Calculated properties

Formula	Case	Functional	Remark	Result
methylated amorphous SiO2 (a model of SiOCH), with 2.8 Si-CH3 and 1.4 OH per nm², carrying the product of O-H* + Mo(cht)(CO)3 → O-Mo(CO)3(cht·H)*	reaction Mo(CO)3(cht·H)* + H2 → MoH(CO)3* + cht·H2, 1.45 nm² cell, gas at 10 Pa	transition-state theory on r²SCAN+rVV10	not checked against measurements; one patch of a glass that a learned potential made; the precursor's own reaction is doubtful; the slab may have a lower form; with estimated vibrations	Arrhenius-form activation energy for release of the gaseous product from the surface at 250 °C 0.92 eV; log10 of the prefactor of desorption of the gaseous product in s⁻¹ at 250 °C 19.5; log10[k_des(product) (s⁻¹)] at 250 °C 10.7
aminated (001) surface of monoclinic HfO₂ with bridging NH₂ and OH densities of 3.8 and 3.8 nm⁻², respectively	reaction C4H9S* + H* → BuSH at a full inhibitor layer of butanethiol (bound by BuSH + NH2* → C4H9S* + NH3; 3.8 per nm²), 1.06 nm² cell	transition-state theory on optB88-vdW//r²SCAN+rVV10	r2SCAN+rVV10 missed its lab check on layers' densities and losses; the slab has a lower form	Arrhenius-form activation energy for release of the gaseous product from the surface at 250 °C 1.23 eV; log10[k_des(product) (s⁻¹)] at 250 °C 6.1
native cobalt oxide, modelled as wurtzite CoO(0001) with 5.7 bridging OH/nm²	reaction Mo(cht)(CO)3 → C10H7MoO3* + H* (by C-H scission, and then H2O leaves to the gas, taking the surface's OH with it; Mo(cht)(CO)3 = tricarbonyl(cycloheptatriene)molybdenum), 1.40 nm² cell, gas at 10 Pa	transition-state theory on rev-vdW-DF2//r²SCAN+rVV10	not checked against measurements; this method nearly closes the oxide's gap	Arrhenius-form activation energy for release of the gaseous product from the surface at 250 °C 0.69 eV; log10[k_des(product) (s⁻¹)] at 250 °C 9.7